Computed values

compound, symmetry, case, theory, lower of the electron and hole barriers from GaAs (G0W0) [eV]
BiGaO3, "Pcca, orthorhombic", (010) face, band alignment in G0W0 (on r²SCAN's bands), 0.13